First-principles data

* Cu3Pt [#194]: GGA-PBEsol atomic volume 12.4 Å³/atom